Calculated properties

| compound | space group | system | method | remark | result | experiment |
|---|---|---|---|---|---|---|
| hydroxylated α-Al2O3(0001) with a bridging OH density of 15.3 nm⁻² | - | band of the bend of CH bonded to two C (mixed with the bend of CH bonded to two C and Hf; the 7th highest in wavenumber of 7 such; 2 modes per cell) at the reacting site after the step O-H* + Hf(MeCp)2Me(OMe) → O-Hf(MeCp)2(OMe)* + CH4, 1.4 nm² cell | r2SCAN+rVV10 | such values missed their lab check in r2SCAN+rVV10; the product may have lower forms | harmonic wavenumber (intensity-weighted mean) 744 cm-1 | - |
| CH3CHCHC(CH3)O* on Al/Ir-terminated IrAl(110) | - | - | rev-vdW-DF2 | - | zero-point energy change on adsorption 0.04 eV; net Bader charge on the adsorbate -0.85 e; work function change on adsorption (one adsorbate per 1.02 nm²) -0.59 eV; highest harmonic wavenumber of the adsorbate 3037 cm-1 | - |
| Cu | Fm-3m | (301) surface, unreconstructed, vicinal to (100) | PBEsol | not checked against measurements | work function 4.49 eV | Cu (Fm-3m): work function = 4.5 eV (approximate) |
| gas-phase reaction Ta(NtBu)(NEtMe)3 + HF → Ta(NtBu)F(NEtMe)2 + HNEtMe | - | - | r2SCAN-D4//PBE0-D3(BJ) | not checked against measurements; the reactants first form a complex; the barrier from the reactants' complex may be much higher | activation enthalpy at 298 K (one step, from separated reactants) -45.1 kJ/mol | - |
| amorphous ternary oxide containing indium and gallium in a mole ratio of 3 to 1 | - | In atom (bonded to 7 O at 2.03 to 2.64 Å), defect-free, quenched sample 2 | HSE06 on r2SCAN geometries | such values missed their lab check, which had only other elements; a learned potential made the glass | quadrupole coupling C_Q of ¹¹⁵In -314 MHz | - |
| the gas-phase dissociation BH2(OH2) → BH(OH2) + H | - | - | CCSD(T)//ωB97X-D3(BJ) | not checked against measurements; a structure keeps a stray imaginary mode; the neutral has a lower form | bond dissociation energy at 0 K 3.72 eV | - |
| Ca–Sn pair (neutral atoms, isolated) | - | lowest electronic state found, spin-unrestricted | scalar-relativistic r2SCAN | - | net number of unpaired spins (0.7 Å apart) 4; net number of unpaired spins (0.8 Å apart) 4; net number of unpaired spins (0.9 Å apart) 4; net number of unpaired spins (1 Å apart) 2; net number of unpaired spins (1.1 Å apart) 2; net number of unpaired spins (1.2 Å apart) 0.00 | - |
| monoclinic HfO2 | P2_1/c, no. 14 | Cu_Hf center, charge 0, spin 1/2, about C1 symmetry, nucleus: Hf with 7 O at 2.04 to 2.24 Å, 2.09 Å from the atom with the most spin | HSE06 | a lower, rearranged state exists | net spin on the atom (in its Voronoi cell) -0.008 electrons; net s spin on the atom (in its PAW sphere) -0.001 electrons; net p spin on the atom (in its PAW sphere) -0.001 electrons; net d spin on the atom (in its PAW sphere) -0.009 electrons | - |
| third intermediate in the aqueous cleavage of the Si-N bond of Si(NH2)2F-NHSiH3 (a cluster model of silicon nitride) by HF with HCl | - | 3 further explicit waters, etchant at 1 mol/L, its parts already together, associative path; at this point: adduct | ωB97M-V/SMD//B3LYP-D4 | - | Si-N Wiberg bond order (bond to the leaving group) 0.45; intrinsic atomic orbital charge on the central Si 1.85 e; intrinsic atomic orbital charge on the leaving N -0.93 e; Si-O Wiberg bond order (new bond) 0.43 | - |
| polar orthorhombic (Pca21) HfO2 with Sr on 3.12% of the cation sites and compensating vacancies on 1.56% of the O sites | - | (111) film at 0% biaxial strain, one quasi-random Hf31SrO63 cell, uniform polarization reversal with oxygen crossing the cation planes, through Pbcm | r2SCAN | the same calculation in r2SCAN+rVV10 missed its lab check; real films switch at far lower fields | intrinsic coercive field from the path's steepest slope (forward) 20.1 MV/cm; intrinsic coercive field from the path's steepest slope (backward) 18.9 MV/cm | - |
| aqueous [Ru(NH3)4(H2O)2]³⁺ ion | - | octahedral, doublet | ωB97M-V/SMD//B3LYP-D4 with no outer waters | - | HOMO energy -10.234 eV; LUMO energy (may be a diffuse state) -1.481 eV; continuum solvation energy -1845.9 kJ/mol; dipole moment (about the center of mass) 2.22 D | - |
| process SiH2Cl2(g) + e⁻ → SiH2Cl(g) + Cl⁺(g) + 2e⁻ | - | - | PBE0-D3(BJ)//ωB97X-D3(BJ) | not checked against measurements | thermochemical threshold energy at 0 K 17.59 eV | - |
| the aqueous equilibrium [WO2(O2)(OH)]⁻ ⇌ [WO3(O2)]²⁻ + H⁺ | - | ligand, in any protonation state: peroxide | LC-ωPBE-D3(BJ)/SMD//B3LYP-D4 with no outer waters and a literature proton hydration energy | the same calculation in ωB97M-V/SMD missed its lab check; the method's mean absolute error on like measurements is 4.1 log units | pKa at 25 °C 12.7 | - |
| calcium rhodium boride (Ca2Rh5B4) | Fmmm, no. 69 | r2SCAN structure, axes a < b < c | PBEsol | - | ballistic conductance per area (across the (111) plane) 0.419 ×10¹⁵ S/m² | - |
| AlN | P63mc | I2 stacking fault on (0001), under 3% tensile strain along the plane's normal, counting the work against that constant stress | PBEsol on r2SCAN geometries | - | step in an electron's potential energy across the fault (going towards the cation face) -0.395 eV | - |
| 180° domain boundary on (31-40) in wurtzite CuBr | - | an IDB* with a kink every 3½ cells, whose step moves those kinks, at +3% biaxial strain across the polar axis | LDA on r2SCAN+rVV10 geometries | not checked against measurements | wall energy 26.4 mJ/m²; barrier for the whole wall to move one step 28.3 mJ/m² | - |
| indium phosphide (InP) | - | Ge_P center, in its lowest form at each charge | HSE06 | - | transition level above the valence band top at a hydrostatic volume change of -1.5% (0/-1) 0.254 eV; transition level above the valence band top at a hydrostatic volume change of +1.5% (0/-1) 0.265 eV; transition level above the valence band top at -2% biaxial strain in the (001) plane in the most favourable orientation (0/-1) 0.242 eV; transition level above the valence band top at +2% biaxial strain in the (001) plane in the most favourable orientation (0/-1) 0.202 eV; transition level above the valence band top at -1% strain under uniaxial stress along [110] in the most favourable orientation (0/-1) 0.246 eV; transition level above the valence band top at +1% strain under uniaxial stress along [110] in the most favourable orientation (0/-1) 0.246 eV | - |
| pristine am-InGaZnO4 surface | - | O atom (bonded to C, and to Ga of the surface) of intact adsorbed CO2, coverage 0.86 per nm² | r2SCAN ΔSCF on r2SCAN+rVV10 geometries | not checked against measurements; one small patch, and a learned potential made the glass; a bond of the surface opens | core-level O 1s binding-energy shift (relative to O bonded to C in gaseous CO2) -3.41 eV; initial-state part of the O 1s shift (relative to O bonded to C in gaseous CO2) -0.96 eV; final-state (screening) part of the O 1s shift (relative to O bonded to C in gaseous CO2) -2.45 eV | - |
| Al(CH3)2 on the (111) surface of molybdenum | - | - | rev-vdW-DF2 | - | shortest bond from adsorbate Al to surface Mo 2.64 Å; shortest bond from adsorbate C to surface Mo 2.31 Å; Al-C bond length within the adsorbate 2.17 Å; longest C-H bond length within the adsorbate 1.12 Å | - |
| nickel silicide (NiSi) | Pnma, no. 62 | tungsten impurity atoms dissolved, rich limits set by the pure elements or spontaneous vacancies, ignoring other compounds | RPBE on r2SCAN geometries | the same calculation in r2SCAN missed its lab check | equilibrium activation energy of diffusion by Ni vacancies, from its most stable site (Ni-rich) 3.91 eV; equilibrium activation energy of diffusion by Ni vacancies, from its most stable site (Si-rich) 2.98 eV | - |
| monoclinic ZrO2 | - | V_O–Ge_Zr pair, charge +2, on the O site with 3 Zr at 2.05 to 2.16 Å, atom: Ge with 5 O at 1.81 to 2.23 Å, part of the defect | PBEsol ΔSCF on r2SCAN geometries | such values missed their lab check | core-level Ge 2p binding-energy shift (relative to Ge on Zr's site at charge 0) 0.59 eV | - |
| polar orthorhombic (Pca21) HfO2 with Ca on 3.12% of the cation sites and compensating vacancies on 1.56% of the O sites | - | stress-free, one quasi-random Hf31CaO63 cell | LDA | not checked against measurements | lattice constant a 5.185 Å; lattice constant b 4.981 Å; lattice constant c 5.017 Å | - |
| W(110) (clean surface) | - | AlCl3 adsorbed on a full inhibitor layer of butanethiol (bound by BuSH → C4H9* + S* + ½ H2; 2.7 per nm²), 1.48 nm² cell | optB88-vdW//r2SCAN+rVV10 | not checked against measurements; the inhibitors move aside, over an unknown barrier | molecular adsorption energy (negative if bound) -1.81 eV | - |
| the reaction OH* → H* + O* on Ru(0001) precovered with 5.9 I per nm² | - | 1.02 nm² cell | RPBE//rev-vdW-DF2 | not checked against measurements | reaction energy (each species adsorbed separately) -0.04 eV | - |
| gaseous GaMe(NH3) | - | name: ammine(methyl)gallium | ωB97M-V//ωB97X-D3(BJ) | - | Ga 4s share of the orbital emptied by vertical ionization 32 %; C 2p share of the orbital emptied by vertical ionization 28 %; Ga 4p share of the orbital emptied by vertical ionization 26 %; share of the orbital emptied by vertical ionization that lies outside the free atoms' occupied shells 5 %; root-mean-square radius of the orbital emptied by vertical ionization 1.9 Å | - |
| Al0.67Sc0.33N (wurtzite), Ga content 25% of cation sites | - | stress-free, one quasi-random Al20Sc16Ga12N48 cell | r2SCAN+rVV10 | - | volume per cation site 23.56 Å³; c/a ratio 1.551; mean internal parameter u 0.3909 | - |
| amorphous ternary oxide containing gallium and zinc in a mole ratio of 1 to 2 | - | Ga atom (neighbours O at 1.80, 1.85, 1.86 and 1.87 Å; nearest metal Zn at 2.72 Å), defect-free, quenched sample 2 | r2SCAN ΔSCF | not checked against measurements; a learned potential made the glass | core-level Ga 2p binding-energy shift (relative to its element's mean in the defect-free film) -0.61 eV | - |
| Mo5Si3 | I4/mcm | (110) surface, outer planes as cut: Mo2/Si/Mo2/Mo2Si2 at depths of 0.0/0.1/1.0/2.4 Å, axes: 9.7 × 9.7 × 4.9 Å | rev-vdW-DF2 | not checked against measurements | work function 4.69 eV | - |
| amorphous 10:1:1 indium-gallium-zinc oxide | - | In atom (neighbours O at 2.06, 2.12, 2.13, 2.17 and 2.51 Å; nearest metal In at 3.12 Å; 2.24 Å from the defect) at an O vacancy (charge +2; the missing O was bonded to 4 In; nearest metals In at 2.2 Å, In at 2.5 Å, In at 2.6 Å, In at 2.6 Å and In at 3.7 Å) | LAK on r2SCAN geometries | such values missed their lab check, which had only other elements; a learned potential made the glass | quadrupole coupling C_Q of ¹¹⁵In 196 MHz; field-gradient asymmetry η 0.50 | - |
| amorphous In-Ga-Zn oxide (In:Ga:Zn = 2:1:1) | - | O atom (bonded to 2 In and 2 Zn; 2.94 Å from the defect) at an O vacancy holding two H (charge +2; as one H on metal and a hydroxyl; the missing O was bonded to 2 In and 2 Zn; nearest metals Zn at 1.9 Å, In at 2.2 Å, In at 2.2 Å, Zn at 2.6 Å and Zn at 3.5 Å) | HSE06 on r2SCAN geometries | such values missed their lab check; a learned potential made the glass | quadrupole coupling C_Q of ¹⁷O -2.36 MHz | - |
| Ta(NH)Br3 adsorbed on N-terminated ε-TaN(10-11) | - | - | rev-vdW-DF2 | some starts fell apart, so it may be short-lived | net Bader charge on the adsorbate -0.79 e; work function change on adsorption (one adsorbate per 1.12 nm²) 0.47 eV; highest harmonic wavenumber of the adsorbate 3221 cm-1 | - |
| SnH4 adsorbed on α-cristobalite SiO2(101) with 4.9 single silanols per nm² | - | coverage 0.61 per nm², intact | ωB97M-V//r2SCAN+rVV10 | the same calculation in r2SCAN+rVV10 missed its lab check | adsorption energy (negative if bound) -0.30 eV | - |